DFT results

## amorphous Si40O40N18C10H14 cell representing SiOCN with 11 at.% H, reaction Si-N + NH3 → Si-NH2 + H-N of one molecule with one Si-N bond, at one 1.77 Å bond picked as typical, with the attacked Si bonded to 1 O, 2 N and 1 C, and the leaving N to 3 Si at angles of 107° and 122° to the bond, in the product
r2SCAN+rVV10 results
remark: the glass is a bond-switching model; other bonds change too
Si–N distance (attacked atom to leaving atom): 3.32 Å
Si···N separation of the attacked centre and the guest molecule's N: 1.81 Å
distance between the N of the molecule and the transferred H: 3.37 Å
d(N_leaving–H_transferred): 1.02 Å

## clean NiAl(110), Cl atom (bonded to W) of intact adsorbed WCl5, coverage 1.08 per nm²
r2SCAN on r2SCAN+rVV10 geometries results
remark: a charge-transfer final state, so the main line may lie higher; may include a change of magnetic state
Bader charge on core-ionised Cl, counting the hole's positive charge: 0.02 e
core-hole-induced increase in the adsorbate's Bader electron count (overestimates CT): 0.86

## β-phase Si3N4(0001) with mixed surface termination, 6.0 NH2 plus 6.0 NH per nm², etch step (*N)Si(OH)3 + H2O(g) → *NH + Si(OH)4(g) (H2O breaking the last Si-N back bond; once the site has reacted with 2 H2O), 1.50 nm² cell
transition-state theory on ωB97M-V//r2SCAN+rVV10 results
remark: r2SCAN+rVV10 missed its lab check on barriers
log10 r (r in s⁻¹ per free site) from the gas phase at 1 Torr, 25 °C: -19.3
log10 r (r in s⁻¹ per free site) from the gas phase at 1 Torr, 250 °C: -10.3
log10 r (r in s⁻¹ per free site) from the gas phase at 1 Torr, 600 °C: -5.3
log10 of the first-order rate constant in s⁻¹ for reaction of the adsorbed reactant at 25 °C: -16.9
log10 of the first-order rate constant in s⁻¹ for reaction of the adsorbed reactant at 250 °C: -4.4
log10 of the first-order rate constant in s⁻¹ for reaction of the adsorbed reactant at 600 °C: 2.2

## amorphous In-Zn oxide (In:Zn = 1:3), O atom (bonded to 4 Zn; to 3 Zn without the defect; 2.55 Å from the defect) at an O vacancy holding one H (charge -1; as H on metal; the missing O was bonded to 1 In and 3 Zn; nearest metals Zn at 1.5 Å, Zn at 1.8 Å, In at 2.0 Å, Zn at 2.5 Å and Zn at 3.1 Å)
HSE06 on r2SCAN geometries results
remark: such values missed their lab check; a learned potential made the glass; it may ionize in a larger cell; metals trap two of the electrons, and in HSE06 such forms are almost never as stable as charge +1
¹⁷O quadrupolar coupling constant C_Q: 4.07 MHz

## Ta5N6 (#193), interstitial Cu (Cu_i) diffusion
HSE06 on r2SCAN geometries results
remark: not checked against measurements; a hybrid on so coarse a k-mesh is unreliable in a metal
barrier to migration parallel to the (001) plane: 3.24 eV

## gas-phase dissociative ionization e⁻ + Hdmpd → CH3CCHC(CH2)CH3 + CH3⁺ + 2 e⁻, parent molecule: 2,4-dimethyl-1,3-pentadiene
PBE0-D3(BJ)//ωB97X-D3(BJ) results
thermochemical threshold at 0 K: 13.94 eV

## gas-phase dissociative electron attachment e⁻ + Zn(OH)(Me-amd) → Zn(OH)⁻ + Me-amd, Me-amd: N,N'-dimethylacetamidinato
ωB97M-V//ωB97X-D3(BJ) results
remark: not checked against measurements
thermochemical threshold at 0 K: 2.07 eV

## amorphous oxide with a metal composition of In:Ga:Zn = 2:1:1, O atom (bonded to 1 In, 2 Ga and 1 Zn; 3.24 Å from the defect) at an O vacancy (charge +2; the missing O was bonded to 3 In and 1 Zn; nearest metals In at 2.1 Å, In at 2.4 Å, Zn at 2.5 Å, In at 2.8 Å and Zn at 3.1 Å)
r²SCAN results
remark: not checked against measurements; a learned potential made the glass; includes a lasting rearrangement of the glass; without the cell's charged background, about 0.2 eV higher per unit of positive charge; with the core hole its sign may differ
initial-state O 1s core-level shift (CLS) from the mean O binding energy in the defect-free film: 0.08 eV
O 1s BE shift (initial state only, same atom, defective minus pristine): -0.10 eV

## geminal-silanol-terminated α-quartz SiO2(0001) (9.7 OH nm⁻²), etch step (*O)2SiF2 + CHF3(g) → (*O)SiF3 + *OCHF2 (CHF3 breaking the Si-O back bond), 1.44 nm² cell
r2SCAN+rVV10 results
remark: not checked against measurements
E_ads of the reactant (negative if bound): -0.36 eV
product energy relative to the separated reactants: 1.30 eV
ΔE_rxn (separated reactants → product, best site found): 0.67 eV

## aqueous cleavage of the Si-Br bond of Si(SiH3)3-Br (a cluster model of silicon after a halogen's etch) by water (helped by NH4⁺), 3 further explicit waters, etchant at 1 mol/L, associative path
r2SCAN-D4/SMD//B3LYP-D4 results
remark: this method missed its lab check; the change with temperature is unreliable
log10 of the Eyring rate constant per bond (s⁻¹) at 80 °C and 1 M etchant: 5.5

## single N-for-O substitution in an amorphous oxide with cation composition In:Ga:Zn = 2:3:1, at an O site originally bonded to Ga at 1.91 Å, Zn at 1.95 Å, Zn at 1.98 Å, In at 2.20 Å
HSE06 (relaxed in HSE06) results
remark: a learned potential made the glass; not checked against measurements, and a related check on crystals missed; one site in one model
reaction energy for filling the oxygen vacancy with ½N2 (charge state 0 → -1, Fermi level at the CBM, negative if favorable): -0.28 eV
reaction energy for filling the oxygen vacancy with ½N2 (charge state +2 → -1, Fermi level at the CBM, negative if favorable): -1.35 eV

## N2H4* → 2 NH2* step on Mo(110) bearing an adlayer of 7.1 NH/nm², 1.12 nm² cell
harmonic transition-state theory on RPBE//rev-vdW-DF2 results
remark: the layer has a lower arrangement that the search missed; the search may have missed a lower arrangement of the layer
log10 of the forward rate constant in s⁻¹ at 200 °C: 11.2
log10 of the forward rate constant in s⁻¹ at 300 °C: 11.6
log10 of the forward rate constant in s⁻¹ at 400 °C: 11.9
log10 of the reverse rate coefficient in s⁻¹ per surface site at 300 °C, for unit coverages of the reacting species: -12.9

## gas-phase oxidative addition RhCp + H2O → RhHCp(OH)
PBE0-D3(BJ)//ωB97X-D3(BJ) results
remark: the same calculation in ωB97M-V missed its lab check on activation energies
enthalpy barrier at 298 K with respect to the free reactants on the singlet potential energy surface: 26.9 kJ mol⁻¹

## substrate-free ZrO2 film 5 cation layers thick, cut parallel to the (101) plane of the tetragonal P42/nmc crystal, indexed on a 3.6 × 3.6 × 5.2 Å cell, with 3 HCl taken up on each face per 45 Å² cell
one-shot HSE06 on r2SCAN+rVV10 orbitals and geometries results
remark: not checked against measurements
surface energy (mean of both faces, relative to the crystal and free HCl at 0 K): -0.14 J/m²
E_form from bulk monoclinic P21/c and free molecular HCl at 0 K: 55.6 meV per cation
total energy of the corresponding bulk phase relative to the bulk m-phase (P21/c): 96.6 meV per cation
E_ads per HCl on the clean slab (negative if exothermic): -1.234 eV

## aqueous Si-C bond breaking with water as the reactant (Si(OH)3-CH2SiH3 cluster for SiC or SiCO), 2 further explicit waters, in pure water, direct path with no adduct
r2SCAN-D4/SMD//B3LYP-D4 results
remark: this method missed its lab check; the change with temperature is unreliable
log10 of the per-bond transition state theory rate in s⁻¹ at 80 °C in pure H2O: -14.1
log10 of the per-bond transition state theory rate in s⁻¹ at 160 °C in pure H2O: -10.8

## RuAl (Pm-3m), Mg migration by the vacancy mechanism, on Al's site, paired with a vacancy of Al
RPBE on r2SCAN geometries results
remark: not checked against measurements; a structure wasn't relaxed in its final electronic state; an upper bound; activation energies built on it missed their lab check
migration barrier in all three dimensions: 3.11 eV
highest saddle-point energy for solute jumps, relative to the most stable solute–vacancy pair: 2.94 eV

## diamond cubic Si (#227), defect pair of an interstitial C atom and an interstitial C atom, charge -1, spin 1/2, about Cs symmetry, nucleus: Si with 4 Si at 2.32 to 2.36 Å, 3.14 Å from the atom with the most spin, mean of 2 alike
r2SCAN on HSE06 geometries results
N↑ − N↓ in the atom's Voronoi cell: 0.036 electrons

## PtAl2 (#225)
r²SCAN results
⟨q_Bader⟩ (Pt): -3.83 e
⟨q_Bader⟩ (Al): 1.91 e

## gas-phase oxidative addition Rh(C2H4)Cp + CH3OH → RhH(C2H4)(CH3O)Cp
transition-state theory with Eckart tunneling on PW6B95-D3(BJ)//ωB97X-D3(BJ) results
remark: the same calculation in ωB97M-V missed its lab check on rates; may be far slower at low pressure
log10 of the bimolecular rate constant in cm³/(molecule·s) at 100 °C (high-pressure limit): -18.8
log10 of the bimolecular rate constant in cm³/(molecule·s) at 200 °C (high-pressure limit): -18.0
log10 of the bimolecular rate constant in cm³/(molecule·s) at 300 °C (high-pressure limit): -17.4
log10 of the bimolecular rate constant in cm³/(molecule·s) at 400 °C (high-pressure limit): -16.9

## clean Cu(111), reaction HfCp(NMe2)3 → Hf(NMe2)3* + C5H5* (HfCp(NMe2)3 = (cyclopentadienyl)tris(dimethylamido)hafnium), 0.88 nm² cell
rev-vdW-DF2//r2SCAN+rVV10 results
remark: not checked against measurements
ΔE_rxn (separated reactants → adsorbed products, surface annealed): -1.21 eV

## 4H-SiC (P63mc) doped with phosphorus to 3.0×10²¹ cm⁻³ (6.25% of the silicon sites), periodic array of neutral dopants, site beside 4 C (quasi-cubic), at the undoped r2SCAN lattice, site symmetry 3m, no spin-orbit coupling
r²SCAN results
remark: the same calculation in HSE06 missed its lab check; another form is close in energy, and other methods may prefer it
calculated bandgap shift of the undoped host with the same number of added electrons and a uniform compensating background: -0.027 eV
Drude effective mass of the pure host with as many conduction electrons on a homogeneous positive background: 0.508 m₀
unscreened plasma energy Ep of the undoped host with an equal conduction-electron density on a uniform positive background: 2.87 eV

## Zn-doped wurtzite Al0.67Sc0.33N with 6.25% cation substitution and compensating N vacancies on 2.08% of N sites, stress-free, one quasi-random Al29Sc16Zn3N47 cell
HSE06 results
remark: the same calculation in r2SCAN+rVV10 missed its lab check
kt^2: 21.9 %

## hydroxylated MgO(111) surface with 13.1 bridging OH groups per nm², surface O atom (bonded to H and 3 Mg, and to Mg of the adsorbate; 0.1 Å above the adsorbate-free surface's top heavy atom; one of 2 alike) beside the adsorbed product of the step O-H* + MgCp2 → O-Mg(C5H5)* + CpH, coverage 1.09 per nm²
HSE06 ΔSCF on r2SCAN+rVV10 geometries results
remark: its lab check passed, but had no case like this; the product may have lower forms
O 1s binding energy (referenced to the vacuum level of the adsorbate-free surface, calibrated to one measured line): 534.53 eV
O 1s binding energy shift relative to the substrate peak: 2.44 eV

## aqueous cleavage of the Zn-O bond of Zn(OH)(H2O)2-OZn(OH)(H2O)2 (a cluster model of an oxide of In, Ga, Zn or Sn, such as IGZO or ITO) by acid hydrolysis with H3O⁺, 3 further explicit waters, etchant at 1 mol/L, hydrolysis
ωB97M-V/C-PCM//B3LYP-D4 results
remark: this method missed its lab check; includes the metal's uptake of water; the metal may hold too few waters; forms with a further bridge, which can be much lower, were left out
free energy change from the separate reactants to the Zn-O bond-breaking transition state at 25 °C: -31.8 kJ mol⁻¹
Gibbs free energy of the product complex relative to the separated reactants at 25 °C: -47.0 kJ mol⁻¹

## the gas-phase dissociative ionization e⁻ + Si(allyl)F3 → SiF3⁺ + allyl + 2 e⁻
B2GP-PLYP-D3(BJ)//ωB97X-D3(BJ) results
remark: not checked against measurements
thermochemical threshold at 0 K: 12.67 eV

## gaseous SiF, name: fluorosilylidyne radical
ωB97M-V without VV10//ωB97X-D3(BJ) results
μ: 0.95 D

## gas-phase dissociative ionization e⁻ + InMe(OMe) → In(OMe) + CH3⁺ + 2 e⁻
CCSD(T)//ωB97X-D3(BJ) results
remark: not checked against measurements
thermochemical threshold at 0 K: 10.40 eV

## gas-phase reaction GaH2(SMe) → GaH2 + SMe
PBE0-D3(BJ) results
Ga-S internuclear distance to the outgoing ligand in the undissociated reactant: 2.175 Å
total bond order to the leaving ligand (Wiberg-Mayer analysis): 1.21
relaxed bond stiffness (inverse compliance) of the bond being cleaved: 225 N/m
net Bader charge on the leaving group in the reactant: -0.44 e
non-ZPE-corrected dissociation energy to fragments in their unrelaxed geometries: 359 kJ mol⁻¹

## beta-Ga2O3 (#12), Se substituting for O, threefold (two octahedral Ga neighbors) O site, neutral, 1e20 defects/cm³
r2SCAN + T-matrix and Boltzmann transport results
remark: this method missed its lab check
mean phonon-defect scattering rate τ⁻¹ at a frequency of 1.5 THz: 1.1 ns⁻¹
mean phonon-defect scattering rate τ⁻¹ at a frequency of 2 THz: 4.8 ns⁻¹
mean phonon-defect scattering rate τ⁻¹ at a frequency of 3 THz: 36 ns⁻¹
mean phonon-defect scattering rate τ⁻¹ at a frequency of 4 THz: 93 ns⁻¹
mean phonon-defect scattering rate τ⁻¹ at a frequency of 6 THz: 79 ns⁻¹

## gaseous isopropanol (iPrOH), C atom (bonded to 3 H and C; one of 2 alike), isolated molecule
HSE06 ΔSCF on r2SCAN+rVV10 geometries results
C 1s BE (vs. E_vac, one-point calibration to experiment): 290.57 eV
C 1s XPS peak shift in binding energy, referenced to C with 4 bonded H neighbours in CH4 vapour: -0.27 eV

## gas-phase reaction Ti(OMe)4 + H2 → TiH(OMe)3 + MeOH
r2SCAN-D4//PBE0-D3(BJ) results
remark: not checked against measurements
ΔH(298 K) of reaction: 150.2 kJ mol⁻¹

## aqueous conversion of [In(C5H5N)(H2O)5]³⁺ (octahedral, singlet, ligand bound by 1 ring N) to [In(C5H5N)(H2O)6]³⁺ (pentagonal bipyramidal, singlet, ligand bound by 1 ring N), balanced by liquid water; ligand, in any protonation state: pyridine
ωB97M-V/SMD//B3LYP-D4 with no outer waters results
remark: not checked against measurements
standard Gibbs free energy change at 25 °C: 17.5 kJ mol⁻¹